Calculated properties

hybrid DFT (HSE06) run on Y5Ru2Ga [Fmmm], Al_Ga center, 1 out of 4 finished: substitution energy = 0.52 eV
DFT (r2SCAN) run on Zr2PdNiCu2In2 [P-4m2], Ag substituting for Ni, 1 in 4 finished: substitution energy = 0.63 eV
PET-OMat-S (machine-learned potential) run on rock-salt zinc oxide [Fm-3m], Nb_Zn center, 1 out of 16 finished: substitution energy = 1.04 eV
r2SCAN+SOC run on SrPd4In6 [I-42m], Zn_Pd center, 1 out of 12 (remark: doubtful: it includes the strain energy of another functional's geometry) finished: substitution energy = 0.92 eV
optB86b-vdW run on V2NiSi2 [C2/m], Cu_Ni center, 1 out of 6 (remark: doubtful: it includes the strain energy of another functional's geometry) finished: substitution energy = 1.05 eV
r2SCAN+rVV10 run on Mg2C (dimagnesium carbide) [Fm-3m], Mn_Mg center, 1 out of 32 finished: substitution energy = 0.39 eV
PET-OMat-S (machine-learned potential) run on Sn5Ge7Si4 [P3m1], Al substituting for Sn (next to 3 Si and 1 Sn), 1 in 15 finished: substitution energy = -0.23 eV
PET-MAD-S 1.6 (machine-learned potential) run on ordered Sn0.4Ge0.6 [C2/m], Sb_Ge center (site 2 of 3), 1 out of 18 finished: substitution energy = 0.24 eV